Simulation summary

Q: What does AM05 give for CoAlO$_{3}$ in R$\bar{3}$ (under 6 GPa pressure) (remark: doubtful)?
A: The harmonic mean of the directional hole effective masses is 3.944 m0.

Task: estimate the MS2 result for NiAsO$_{3}$ in R3c (remark: not the ground state; doubtful: it includes the strain energy of another functional's geometry).
Answer: formation energy -1.13 eV/atom